Computed values

RhCu [Pmma], -2.4% uniaxial strain along [010] by GGA-PBE -> near-Fermi-level density of states (DOS, window half-width ≈ 0.2 eV) 1.264 states/eV per atom, mean carrier speed at the Fermi energy 2.634 10⁵ m/s, spin polarization P close to the Fermi level -10.25 %, highest spin moment of any atom 0.612 μB